{"compound": "Hf1 O2", "space_group": "#61", "method": "DFT (r2SCAN)", "electron effective mass [m_e]": 1.60}
{"compound": "As1 Nb9 O25", "space_group": "#5", "method": "DFT (r2SCAN)", "splitting of the top two valence bands [eV]": 0.00}
{"compound": "B12 Br1 Fr3 H12", "space_group": "#166", "method": "DFT (r2SCAN)", "distance to the convex hull [meV per atom]": 0.0, "calculated density [g/cm³]": 3.74, "spin-orbit-corrected formation energy per atom [eV/atom]": -0.532}
{"compound": "Nb2 Ru3 V1", "space_group": "#51", "method": "DFT (r2SCAN)", "bare plasma frequency ωpl [eV]": 4.19, "rms electron group velocity at EF [×10⁵ m/s]": 3.86, "ρ0 × λ [×10⁻¹⁶ Ω m²]": 11.4, "minimum plasma energy ħω_p [eV]": 2.04, "maximum plasma energy ħω_p [eV]": 4.97, "ρλ along the most favorable axis [×10⁻¹⁶ Ω m²]": 8.16}
{"compound": "BaGa2O4", "space_group": "Cmc21", "method": "r2SCAN + spin-orbit coupling", "spin-orbit-induced spin splitting in the valence band [meV]": 1, "magnitude of the conduction-band spin splitting [meV]": 0.00}
{"compound": "C18H12F4I2N2", "space_group": "#2", "method": "r2SCAN+rVV10", "linear pressure coefficient of Eg [meV/GPa]": -103, "calculated hydrostatic deformation potential of the gap (dE_g/dlnV) [eV]": 1.13, "calculated hydrostatic deformation potential of the lowest direct gap (dE/d ln V) [eV]": 0.98, "incompressibility K [GPa]": 11.0}
{"compound": "Ta1 W2", "space_group": "#69", "method": "DFT (r2SCAN)", "volume per atom [Å^3/atom]": 16.5}
{"compound": "Ag9Si2O8(NO3)", "space_group": "P1", "method": "DFT (r2SCAN)", "electron effective mass [m_e]": 0.56}
{"compound": "La10 N3 Sn4", "space_group": "#139", "method": "DFT (r2SCAN)", "DOS(EF) (with SOC) [per eV per atom]": 0.66}
{"compound": "C14H14O4", "space_group": "#2", "method": "r2SCAN+rVV10", "electron effective mass along [100] [m_e]": 9.4, "electron effective mass at 9° from [01−1] [m_e]": 19, "electron effective mass at 18° from [1−1−1] [m_e]": 35}
{"compound": "Br2 Ce1 Ge1 Pr1", "space_group": "#156", "method": "r2SCAN+rVV10", "closest Ce–Ge contact distance [Å]": 3.01, "closest Pr–Ge contact distance [Å]": 3.02, "closest Ce–Br contact distance [Å]": 3.05, "closest Pr–Br contact distance [Å]": 3.07}
{"compound": "F6 Hf1 K1 Li1", "space_group": "#163", "method": "r2SCAN shifted to the HSE06 gap", "real part of the refractive index at 589 nm with the electric field perpendicular to c": 1.42, "refractive index nc at 589 nm": 1.41}
{"compound": "Ti4Ni2As3", "space_group": "Amm2", "method": "DFT (r2SCAN)", "closest Ni–As contact distance [Å]": 2.39, "closest Ti–As contact distance [Å]": 2.50}
{"compound": "BaSc2Bi2", "space_group": "I4/mmm", "method": "r2SCAN+rVV10", "bulk modulus B0 [GPa]": 40}
{"compound": "BaHoFe2O5", "space_group": "Pmma", "method": "r2SCAN+U", "occupation n_5p per Ba atom": 5.9, "barium 5p band centre (filled states only, valence band top at zero) [eV]": -12.67, "occupation n_5d per Ho atom": 1.2, "holmium 5d band centre (filled states only, valence band top at zero) [eV]": -4.40, "occupation n_3d per Fe atom": 6.0, "iron 3d band centre (filled states only, valence band top at zero) [eV]": -4.85}
{"compound": "F13 Rb5 Zr2", "space_group": "#12", "method": "r2SCAN shifted to the HSE06 gap", "absorption threshold for vertical transitions at α = 1 μm⁻¹ [eV]": 8.68, "calculated excess of the optical onset over the energy gap [eV]": 0.23, "absorption threshold for vertical transitions at α = 10 μm⁻¹ [eV]": 9.19, "direct optical absorption coefficient α at λ = 589 nm [per μm]": 0.00, "theoretical maximum power conversion efficiency of a 0.5 μm thick solar cell from direct absorption [%]": 0.0}
{"compound": "Au2 Ir1 Mg8", "space_group": "#12", "method": "DFT (r2SCAN)", "perceptual lightness L*": 82, "redness (a*)": 2, "b* coordinate in CIELAB colour space": -5, "C* value in CIELAB color space": 5}
{"compound": "Mn6 Nb1 V5", "space_group": "#65", "method": "DFT (r2SCAN)", "net magnetization [μB/atom]": 0.18}
{"compound": "Li4 P2 Ra1", "space_group": "#166", "method": "DFT (r2SCAN)", "basal-plane hole effective mass [m_e]": 0.68, "hole eff. mass (c direction) [m_e]": 1.8}
{"compound": "Br6 Cs1 Na1 Pa1", "space_group": "#163", "method": "r2SCAN+rVV10", "VB1–VB2 splitting in the spin channel of the VBM [eV]": 0.00, "energy separation between the spin-up and spin-down valence-band maxima [eV]": 2.48}
{"compound": "tinaksite (K2NaCa2TiSi7O19(OH))", "method": "r2SCAN shifted to the HSE06 gap", "refractive index at 589 nm in a direction 14° from the a axis": 1.62, "refractive index at 589 nm nearly normal to the ac plane": 1.62, "RI at 589 nm (14° from the c axis)": 1.65}
{"compound": "Co1 Se10 Ti5", "space_group": "#2", "method": "DFT (r2SCAN)", "closest Ti–Se contact distance [Å]": 2.52, "closest Co–Se contact distance [Å]": 2.54}
{"compound": "P2 S8 Sr3", "space_group": "#167", "method": "r2SCAN+rVV10", "electron effective mass [m_e]": 1.30}
{"compound": "Al1 Ca2 Zn1", "space_group": "#38", "method": "DFT (r2SCAN)", "Ca 3d PDOS at EF (states/eV/Ca atom)": 0.50, "Zn 3d PDOS at EF (states/eV/Zn atom)": 0.006, "Al 3p PDOS at EF (states/eV/Al atom)": 0.71}